We ran B2GP-PLYP-D3(BJ)//ωB97X-D3(BJ) on the gas-phase dissociative ionization e⁻ + MoCl5(OSiMe3) → MoCl5 + OSiMe3⁺ (rearranged) + 2 e⁻ (remark: not checked against measurements) and found that its thermochemical onset at 0 K is 8.93 eV.